Computed values

With transition-state theory on optB88-vdW//r2SCAN+rVV10, we obtain for the reaction Mo(CO)6 → Mo(CO)5* + CO* at a full inhibitor layer of hexanethiol (bound by HexSH → C6H13S* + ½ H2; 6.1 per nm²) on bare (110) face of tungsten (in-plane cell area 1.48 nm², pressure of the gas 10 Pa) (remark: not checked against measurements; from a constrained structure, not a true saddle; other bonds change too; the final products' energy is unknown; the inhibitors move aside, over an unknown barrier; the top may be a constrained point on the way into the layer; with estimated vibrations) a log10 of the site-normalised net rate (s⁻¹) at 150 °C, parallel reactions not considered of -40.7, a log10 of the site-normalised net rate (s⁻¹) at 250 °C, parallel reactions not considered of -33.4 and a log10 of the site-normalised net rate (s⁻¹) at 350 °C, parallel reactions not considered of -28.4. With HSE06 on r2SCAN geometries, we obtain for an O atom (bonded to 2 In, 1 Ga and 1 Zn at 1.99 to 2.26 Å) in amorphous 3:2:1 indium-gallium-zinc oxide (quenched structure 1, no defects) (remark: such values missed their lab check; a learned potential made the glass) a nuclear quadrupole coupling constant C_Q of ¹⁷O of 2.23 MHz. With r2SCAN with HSE06 band edges, we obtain for a phosphorus interstitial (Pᵢ) in ordered PbZr₀.₅Ti₀.₅O₃ [#160] (remark: a lower state may be missing) a zero-phonon transition energy for electron capture by the q = +4 defect of 2.28 eV, a relaxation energy for electron capture in charge state +4 of 1.47 eV and a luminescence band width at 300 K for capture of an electron by the defect with charge +4 of 0.70 eV. With PBE0-D3(BJ), we obtain for the gas-phase reaction NH2CH2CH2NH2 → CH2CHNH2 + NH3 (remark: the same calculation in ωB97M-V missed its lab check on main-group barriers) a ΔH‡_298 (single step) of 287.9 kJ mol⁻¹ and a one-step entropy of activation (298 K, 1 bar) of 3 J/(mol K). With HSE06-D3(BJ)//r2SCAN+rVV10, we obtain for the etch reaction LaF3(s) + 2 pyridine(g) → LaF3(py)2(g) (py = pyridine) of periodic bulk crystal of LaF₃ [P-3c1] (remark: only r2SCAN+rVV10 has a lab check's verdict) an overall reaction energy, normalized per atom removed of 2.44 eV. Calculations on the gas-phase reaction SnH3(vinyl) → SnH3 + vinyl with r2SCAN-D4//PBE0-D3(BJ) (remark: not checked against measurements) yield a bond dissociation energy at 298 K (as an enthalpy) of 287.9 kJ mol⁻¹. With ωB97M-V/SMD//B3LYP-D4 with 12 explicit outer waters, we obtain for the aqueous ligand substitution [As(OH)₃] + H₃PO₄ → [As(H₂PO₄)(OH)₂] + H₂O (ligand, in any protonation state: phosphate) (remark: not checked against measurements, and ωB97M-V/SMD's mean absolute error on binding constants is 1.8 log units; a structure keeps a stray imaginary mode) a log K at 25 °C of -2.6 and a ΔrG⦵(25 °C) of 14.9 kJ mol⁻¹. Calculations on the reaction In* + pyridine(g) → In(py)* (py = pyridine) at a top In atom (originally bonded to 3 O and 3 F) on fluorinated bixbyite In2O3(111), with 3.4 F per nm² (1.78 nm² cell) with rev-vdW-DF2//r2SCAN+rVV10 (remark: not checked against measurements; a state may be metastable) yield a reaction energy ΔE for taking up the ligand of -0.58 eV. With ωB97M-V//ωB97X-D3(BJ), we obtain for the reaction MoF₄(NH₂)⁺(g) → MoF₄⁺(g) + NH₂(g) (remark: not checked against measurements) a dissociation energy (T = 0 K) of 2.92 eV. With PBE0-D3(BJ) on r2SCAN+rVV10 geometries, we obtain for the reaction Si-O + H2O → Si-OH + H-O of one molecule with one Si-O bond in amorphous La2Si2O7 (at one 1.59 Å bond picked as typical, with the attacked Si bonded to 4 O, and the leaving O to 1 Si and 2 La at angles of 95° and 119° to the bond) (remark: not checked against measurements; a learned potential made the glass; other bonds change too; the search is unsure in glasses with a metal) a pre-reactive complex energy relative to the separated reactants (free molecule and empty glass) of 0.20 eV. Calculations on Y3Ge5 [Fdd2] (r2SCAN structure, axes a < c < b) with r2SCAN + Boltzmann transport with a constant mean free path (remark: this method missed its lab check; a component's sign depends on the scattering that is assumed; the bands' parts of the mean Hall coefficient nearly cancel, so unequal scattering could change even its sign; so anisotropic that a polycrystal's value can lie far from the mean) yield an initial slope dρ_H/dB of the ordinary Hall resistivity for B ∥ a at 295 K (negative if electron-like) of 6.31 ×10⁻¹⁰ m³/C, an ordinary RH (B ∥ b, B → 0, 295 K) of 7.32 ×10⁻¹⁰ m³/C, an ordinary part of the weak-field Hall coefficient at 295 K for H//c (RH < 0 if electron-like) of 2.06 ×10⁻¹⁰ m³/C and an orientationally averaged weak-field ordinary Hall coefficient at 295 K of 5.23 ×10⁻¹⁰ m³/C. With r2SCAN+rVV10, we obtain for a 180° ferroelectric domain wall lying in the (314̄0) plane of wurtzite CuI (IDB*-type boundary kinked every 3½ cells, advancing by displacement of its kinks, biaxially strained by -3% in the plane normal to the polar axis) (remark: not checked against measurements; small changes of the gap are unreliable) a calculated band gap (of a single domain, on the supercell's k-mesh) of 1.72 eV, a calculated band gap (with the walls, on the supercell's k-mesh) of 1.66 eV, a valence band maximum relative to that of a single domain of -0.05 eV and an Ec − Ec(single domain) of -0.10 eV.